First-principles data

1. BaCa(100) surface in P4/nmm, tetragonal, 7.0-Å-thick slab: PBEsol vacuum work function 2.55 eV
2. ScGeSe in P4/nmm, tetragonal, Sc-site Y, x_Y = 25%: PBEsol electronic DOS in a window of about ±0.4 eV centered on the Fermi energy 0.414 states/eV per atom
3. WAl5 in P6322: SCAN+rVV10 electronic DOS in a window of about ±0.4 eV centered on the Fermi energy 0.172 states/eV per atom
4. RhNi4 in I4/m, (101) surface, 9.0 Å film: r2SCAN mean NN distance 2.419 Å, slab thickness d between the centres of the outermost atoms 8.053 Å, minimum nearest-neighbour distance 2.377 Å
5. Ni2Si in Fm-3m, (111) surface, 12.1 Å film: LDA (remark: doubtful: it includes the strain energy of another functional's geometry) surface formation energy 1.67 J/m^2
6. FeIr$_2$Rh(110) surface in Pmm2, orthorhombic, 8.7-Å-thick slab: PBEsol+DMFT (remark: not the ground state) theoretical band gap 0.00 eV
7. LaPd$_6$Bi in P4/mmm, tetragonal, Bi-site Si, site fraction 1/4: optB88-vdW (remark: doubtful: it includes the strain energy of another functional's geometry) energy of substitution -0.46 eV
8. FeCoAl$_2$ in Pmma, orthorhombic, Al-site Sn (next to 2 Co and 6 Fe), site fraction 1/16: vdW-DF2 electronic DOS in a window of about ±0.4 eV centered on the Fermi energy 0.737 states/eV per atom, spin polarization near E$_F$ -18.51 %
9. Sc2CrH6 in Fm-3m, (111) surface, 15.0 Å film: HISS theoretical band gap 1.89 eV
10. AuAgCu$_2$ in Pmmm, orthorhombic, neutral Cu-on-Ag antisite defect, 32-atom supercell, referenced to the pure elements: PBEsol E$_{form}$ 0.03 eV
11. Ta$_3$W$_3$Mo in R3m, rhombohedral: MACE-MPA-0 (machine-learned potential) V/N 16.8 Å³ per atom
12. Y$_2$Rh$_2$Zn(010) surface in Immm, orthorhombic, 11.6-Å-thick slab: optB88-vdW vacuum work function 3.19 eV
13. Ba$_4$Zn$_2$In(10$\bar{1}$1) surface in R$\bar{3}$m, rhombohedral, 4.9-Å-thick slab: r2SCAN electronic DOS in a window of about ±0.2 eV centered on the Fermi energy 1.218 states/eV per atom
14. Sn$_5$O$_6$ in P2$_1$/c, monoclinic, O-site F (site 2 of 3), site fraction 1/24: rVV10 energy of substitution 0.28 eV
15. SrRhGe$_2$Si in I4mm, tetragonal, neutral native Rh interstitial, 25-atom supercell, referenced to the pure elements: HSE06 (remark: doubtful: it includes the strain energy of another functional's geometry) E$_{form}$ 0.38 eV
16. Ca3Ta3WN8 in R-3m: r2SCAN electronic DOS in a window of about ±0.4 eV centered on the Fermi energy 0.374 states/eV per atom
17. CrTiZrN$_3$(110) surface in I4mm, tetragonal, 6.5-Å-thick slab: HSE06 theoretical band gap 0.00 eV
18. Sn$_6$S$_2$SeTe$_3$(010) surface in C2/m, monoclinic, 19.3-Å-thick slab: LAK (remark: doubtful: it includes the strain energy of another functional's geometry) surface formation energy 0.04 J/m^2
19. RuPdSi$_4$ in R$\bar{3}$m, rhombohedral, Si-site Al (4-fold site), x_Al = 25%: PBEsol+DMFT largest lasting magnetic moment of any d shell in the paramagnetic regime 0.064 μ_B, maximum instantaneous local moment of a d shell 1.363 μ_B
20. CaNi$_3$Ag$_2$ in Cmmm, orthorhombic: PBEsol V/N 15.6 Å³ per atom
21. La2BiS in R-3m: PET-OMat-S (machine-learned potential) V/N 30.8 Å³ per atom
22. SrPdIn$_4$ in Cmcm, orthorhombic: r2SCAN Debye temperature derived from elastic moduli 221.1 K
23. CrPtNi$_3$(100) surface in C2/m, monoclinic, 19.0-Å-thick slab: PBEsol vacuum work function 4.59 eV
24. Ti$_2$BrI$_5$ in Amm2, orthorhombic, I-site S (site 2 of 3), site fraction 1/20: r2SCAN+D3(BJ)-ATM (remark: doubtful: it includes the strain energy of another functional's geometry) energy of substitution -0.22 eV
25. V$_3$Mn$_2$Al$_2$(10$\bar{1}$1) surface in R$\bar{3}$m, rhombohedral, 7.0-Å-thick slab: r2SCAN (remark: doubtful) vacuum work function 4.25 eV
26. Ag$_3$Te(111) surface in Pm$\bar{3}$m, cubic, 9.8-Å-thick slab: MS-PBEl vacuum work function 4.43 eV
27. AgC$_4$N$_3$ (silver tricyanomethanide) in Cm, monoclinic, C-site Se (site 3 of 3), site fraction 1/16: r2SCAN+D3(BJ) length of lattice vector a 11.79 Å, b 8.083 Å, unit-cell edge length c 6.082 Å, mean nearest-neighbor distance d$_{NN}$ of the dopant site 1.675 Å, per-atom volume change ΔV/V$_0$ 1.963 %
28. MgCd2HgTe4 in Pm, neutral Te vacancy (next to 1 Cd, 1 Hg and 2 Mg), 32-atom cell, from the pure elements: r2SCAN E$_{form}$ 2.24 eV
29. La$_2$MnReIn$_{10}$ in I4/mmm, tetragonal: SevenNet-0 (machine-learned potential) bulk modulus 53 GPa
30. NiCl$_2$ (nickel chloride) in P6$_3$mc, hexagonal: PBEsol+DMFT largest lasting magnetic moment of any d shell in the paramagnetic regime 1.871 μ_B, maximum instantaneous local moment of a d shell 1.904 μ_B
31. LaScNi2Sn2 in P-3m1, (10-10) surface, 7.6 Å film: PBEsol theoretical band gap 0.00 eV
32. GeO2 in Ama2, P substituting for O (site 2 of 3), 1 in 24: r2SCAN energy of substitution 4.14 eV